First-principles data

Calculations on LaCuC in C2/m with DFT-r2SCAN yield a resistivity–mean free path product along the worst axis of 25.9 ×10⁻¹⁶ Ω m².